triclinic CuAuF₅ (P1̄) was studied in r²SCAN (remark: without LO-TO splitting), where its highest-frequency Γ mode without LO–TO splitting equals 595 cm-1.